EAM (force field) run on Mg2NiCu (Fm-3m) finished: V/N = 16.9 Å³ per atom